When AlTi₆O₃ [I4mm] is calculated with DFT-r2SCAN, the magnetic moment per atom is 0.00 Bohr magnetons per atom.